When V_O near the interface of orthorhombic HfO₂ with its (100) face on amorphous Al₂O₃ (0.1 Å into the amorphous Al2O3 from interface 2, at a site bonded to 2 Al + 2 Hf) is calculated with hybrid DFT (HSE06) (remark: one site in one model), the net spin polarization N↑ − N↓ in charge state 0 is 0.00 μB and the shortest interatomic distance across the vacant site, Al-Hf, for charge state q = 0 is 2.93 Å.
We ran hybrid DFT (HSE06) on a Si vacancy with added 2 H near the interface of pseudomorphic Si0.75Ge0.25 on Si(001) (3.4 Å into the Si from interface 1) (remark: one site in one model) and found that its net spin polarization N↑ − N↓ in charge state +1 is 1 μB and its Hirshfeld spin moment of the Si atom carrying the most spin, charge state +1 is 0.46 μB.
When the O_C–H complex near the interface between SiO₂ and the polar faces of 4H-SiC (4.2 Å into the 4H-SiC from interface 1, the Si face, (0001), of 4H-SiC against SiO2) is calculated with hybrid DFT (HSE06) (remark: one site in one model), the net spin polarization N↑ − N↓ in charge state +2 is 1 μB and the Hirshfeld spin moment of the Si atom carrying the most spin, charge state +2 is 0.42 μB.
We ran hybrid DFT (HSE06) on V_O near the HfSiO₄/Si(001) interface (2.9 Å into the amorphous HfSiO4 from interface 2, the lower (001) face of Si against HfSiO4, at a site bonded to 3 Hf) (remark: one site in one model; the carrier is trapped on other atoms nearby) and found that its net spin polarization N↑ − N↓ in charge state +1 is 1 μB, its d(Hf–Hf), shortest across the vacancy in the +1 charge state is 3.25 Å and its Hirshfeld spin moment of the Si atom carrying the most spin, charge state +1 is 0.44 μB.